{"formula": "SiH3F* → SiH3* + F* step on the Ni-terminated δ-Ni2Si(100) slab (axes b < a < c)", "xc": "harmonic transition-state theory on r²SCAN+rVV10//rev-vdW-DF2", "remark": "the same calculation in rev-vdW-DF2 missed its lab check on barriers; it probably has a faster way to split; only an estimate, as no saddle converged", "log10 of the forward rate constant in s⁻¹ (200 °C)": 3.0, "log10 of the forward rate constant in s⁻¹ (300 °C)": 4.6, "log10 of the forward rate constant in s⁻¹ (400 °C)": 5.8, "log10 of the backward rate constant in s⁻¹ (300 °C, per site at unit coverages)": 6.4, "log10 of the reaction probability per collision from the gas (300 °C)": 0.0}
{"formula": "reaction Ti(CH3)(Cp)* → Ti(CH3)* + (Cp)* on Al-terminated Al3Ti(110)", "xc": "harmonic transition-state theory on rev-vdW-DF2", "remark": "this method missed its lab check on barriers; the saddle has no imaginary mode on a rigid slab; a much lower path may exist; DFT didn't follow the whole path", "log10 of the forward rate constant in s⁻¹ (200 °C)": -4.2, "log10 of the forward rate constant in s⁻¹ (300 °C)": -0.9, "log10 of the forward rate constant in s⁻¹ (400 °C)": 1.5, "log10 of the backward rate constant in s⁻¹ (300 °C, per site at unit coverages)": 9.3}
{"formula": "dissociation of adsorbed CH3CH(CH2)CH3 into adsorbed CH3C(CH2)CH3 and H on the Al/Co-terminated CoAl(110) surface", "xc": "harmonic transition-state theory on optB88-vdW//rev-vdW-DF2", "remark": "the same calculation in rev-vdW-DF2 missed its lab check on barriers", "log10 of the forward rate constant in s⁻¹ (200 °C)": 10.3, "log10 of the forward rate constant in s⁻¹ (300 °C)": 10.6, "log10 of the forward rate constant in s⁻¹ (400 °C)": 10.8, "log10 of the backward rate constant in s⁻¹ (300 °C, per site at unit coverages)": 5.7}
{"formula": "the reaction cyclo[C(CHC)CHCHCHCH]* → CHCHCHC(CH)CHC* on Rh(111) precovered with 4.0 CO per nm²", "case": "1.01 nm² cell", "xc": "harmonic transition-state theory on rev-vdW-DF2", "remark": "this method missed its lab check on clean surfaces' barriers", "log10 of the forward rate constant in s⁻¹ (200 °C)": 1.2, "log10 of the forward rate constant in s⁻¹ (300 °C)": 3.3, "log10 of the forward rate constant in s⁻¹ (400 °C)": 4.7, "log10 of the backward rate constant in s⁻¹ (300 °C)": 8.8}
{"formula": "reaction Al(C2H5)2(hfac)* → Al(C2H5)2* + hfac* on Al-terminated θ-CuAl2(001)", "case": "hfac: hexafluoroacetylacetonate", "xc": "harmonic transition-state theory on optB88-vdW//rev-vdW-DF2", "remark": "the same calculation in rev-vdW-DF2 missed its lab check on barriers; the barrier may be too low, as DFT didn't follow the whole path; DFT didn't follow the whole path", "log10 of the forward rate constant in s⁻¹ (200 °C)": 0.9, "log10 of the forward rate constant in s⁻¹ (300 °C)": 3.2, "log10 of the forward rate constant in s⁻¹ (400 °C)": 4.8, "log10 of the reaction probability per collision from the gas (300 °C)": 0.0}
{"formula": "cleavage of hydrogen from surface-bound SiH2Br2, with SiHBr2 and H both staying adsorbed, on Mo3Si(110) terminated by silicon", "xc": "harmonic transition-state theory on optB88-vdW//rev-vdW-DF2", "remark": "the same calculation in rev-vdW-DF2 missed its lab check on barriers; it probably has a faster way to split", "log10 of the forward rate constant in s⁻¹ (200 °C)": 12.2, "log10 of the forward rate constant in s⁻¹ (300 °C)": 12.4, "log10 of the forward rate constant in s⁻¹ (400 °C)": 12.6, "log10 of the backward rate constant in s⁻¹ (300 °C, per site at unit coverages)": 12.6, "log10 of the reaction probability per collision from the gas (300 °C)": 0.0}
{"formula": "splitting of adsorbed CH3C(CH)N into adsorbed CH2C(CH)N and one hydrogen adatom on the silicon-terminated (10-11) plane of hexagonal MoSi2", "xc": "harmonic transition-state theory on r²SCAN+rVV10//rev-vdW-DF2", "remark": "the same calculation in rev-vdW-DF2 missed its lab check on barriers", "log10 of the forward rate constant in s⁻¹ (200 °C)": 2.5, "log10 of the forward rate constant in s⁻¹ (300 °C)": 4.2, "log10 of the forward rate constant in s⁻¹ (400 °C)": 5.5, "log10 of the backward rate constant in s⁻¹ (300 °C, per site at unit coverages)": 5.1}
{"formula": "H-transfer step from adsorbed CH3C(C)C(C)CHCHCC to the Ru(0001) surface, CH3C(C)C(C)CHCHCC* → CH2C(C)C(C)CHCHCC* + H*", "xc": "harmonic transition-state theory on RPBE//rev-vdW-DF2", "log10 of the forward rate constant in s⁻¹ (200 °C)": 3.6, "log10 of the forward rate constant in s⁻¹ (300 °C)": 5.2, "log10 of the forward rate constant in s⁻¹ (400 °C)": 6.3, "log10 of the backward rate constant in s⁻¹ (300 °C, per site at unit coverages)": 6.1}
{"formula": "O atom transfer from adsorbed WOCl to the Si-terminated (112) surface of tetragonal WSi2, leaving WCl*", "xc": "harmonic transition-state theory on r²SCAN+rVV10//rev-vdW-DF2", "remark": "the same calculation in rev-vdW-DF2 missed its lab check on barriers; a much lower path may exist", "log10 of the forward rate constant in s⁻¹ (200 °C)": -2.3, "log10 of the forward rate constant in s⁻¹ (300 °C)": 0.4, "log10 of the forward rate constant in s⁻¹ (400 °C)": 2.3}
{"formula": "dissociation of adsorbed AlClI into adsorbed AlI and Cl on the Al/Ir-terminated IrAl(110) surface", "xc": "harmonic transition-state theory on rev-vdW-DF2", "remark": "this method missed its lab check on barriers", "log10 of the forward rate constant in s⁻¹ (200 °C)": 3.8, "log10 of the forward rate constant in s⁻¹ (300 °C)": 5.3, "log10 of the forward rate constant in s⁻¹ (400 °C)": 6.3, "log10 of the backward rate constant in s⁻¹ (300 °C, per site at unit coverages)": 8.2}
{"formula": "Cl-transfer step from adsorbed BH2Cl to the Ir(111) surface, BH2Cl* → BH2* + Cl*", "xc": "harmonic transition-state theory on r²SCAN+rVV10//rev-vdW-DF2", "remark": "the same calculation in rev-vdW-DF2 missed its lab check on barriers; the barrier may be far too high, as the path may not begin at the reactant's lowest pose; further bonds break past the saddle", "log10 of the forward rate constant in s⁻¹ (200 °C)": -0.1, "log10 of the forward rate constant in s⁻¹ (300 °C)": 2.3, "log10 of the forward rate constant in s⁻¹ (400 °C)": 4.1, "log10 of the backward rate constant in s⁻¹ (300 °C, per site at unit coverages)": -1.2, "log10 of the reaction probability per collision from the gas (300 °C)": 0.0}
{"formula": "surface step MoO2(C2H5)Br* + H* → MoO2Br* + C2H6* on the (110) face of molybdenum", "xc": "harmonic transition-state theory on r²SCAN+rVV10//rev-vdW-DF2", "remark": "the same calculation in rev-vdW-DF2 missed its lab check on barriers; the saddle is only one stage's, and another may be higher; DFT didn't follow the whole path", "log10 of the forward rate constant in s⁻¹ (200 °C, per site at unit coverages)": -3.0, "log10 of the forward rate constant in s⁻¹ (300 °C, per site at unit coverages)": -0.1, "log10 of the forward rate constant in s⁻¹ (400 °C, per site at unit coverages)": 1.9, "log10 of the backward rate constant in s⁻¹ (300 °C, per site at unit coverages)": 4.4}
{"formula": "dissociation of cyclic CH(SiI)CHCHCHCH* into (Cp)* + SiI* on Si-terminated CoSi2(111)", "xc": "harmonic transition-state theory on rev-vdW-DF2", "remark": "this method missed its lab check on barriers", "log10 of the forward rate constant in s⁻¹ (200 °C)": 8.3, "log10 of the forward rate constant in s⁻¹ (300 °C)": 9.4, "log10 of the forward rate constant in s⁻¹ (400 °C)": 10.1, "log10 of the backward rate constant in s⁻¹ (300 °C, per site at unit coverages)": 8.2}
{"formula": "reaction Al(C2H5)2(Cp)* → Al(C2H5)2* + (Cp)* on Al-terminated RuAl(100)", "xc": "harmonic transition-state theory on optB88-vdW//rev-vdW-DF2", "remark": "the same calculation in rev-vdW-DF2 missed its lab check on barriers", "log10 of the forward rate constant in s⁻¹ (200 °C)": 8.3, "log10 of the forward rate constant in s⁻¹ (300 °C)": 9.2, "log10 of the forward rate constant in s⁻¹ (400 °C)": 9.9, "log10 of the backward rate constant in s⁻¹ (300 °C, per site at unit coverages)": 9.2, "log10 of the reaction probability per collision from the gas (300 °C)": 0.0}
{"formula": "dissociation of adsorbed CH2CHNH2 into adsorbed CH2CHNH and H on the Al/Ni-terminated NiAl(110) surface", "xc": "harmonic transition-state theory on optB88-vdW//rev-vdW-DF2", "remark": "the same calculation in rev-vdW-DF2 missed its lab check on barriers", "log10 of the forward rate constant in s⁻¹ (200 °C)": 5.7, "log10 of the forward rate constant in s⁻¹ (300 °C)": 6.9, "log10 of the forward rate constant in s⁻¹ (400 °C)": 7.9, "log10 of the backward rate constant in s⁻¹ (300 °C, per site at unit coverages)": 4.9, "log10 of the reaction probability per collision from the gas (300 °C)": -4.4}
{"formula": "elementary step AlClF2* → AlClF* + F* on the Al-terminated (110) surface of γ-TiAl", "xc": "harmonic transition-state theory on RPBE//rev-vdW-DF2", "log10 of the forward rate constant in s⁻¹ (200 °C)": 6.4, "log10 of the forward rate constant in s⁻¹ (300 °C)": 7.6, "log10 of the forward rate constant in s⁻¹ (400 °C)": 8.4, "log10 of the backward rate constant in s⁻¹ (300 °C, per site at unit coverages)": 11.2, "log10 of the reaction probability per collision from the gas (300 °C)": 0.0}